Within r2SCAN+rVV10, a free-standing (010) film of 6 cation layers cut from antipolar orthorhombic (Pbca) Hf0.5Zr0.5O2 (indexed on a 10.0 × 5.2 × 5.1 Å cell, Hf and Zr in alternate planes, at +3% biaxial strain, bare) (remark: not checked against measurements; it may have no barrier to the lower form; only metastable) is found to have a mean M–(μ_2-O) bond distance on the face with the higher vacuum energy level of 1.96 angstrom, a ⟨q_Bader⟩ of O bound to 2 cations at the higher-E_vac surface of -1.21 e, a mean M–(μ_3-O) bond distance on the face with the higher vacuum energy level of 2.16 angstrom and a ⟨q_Bader⟩ of O bound to 3 cations at the higher-E_vac surface of -1.35 e.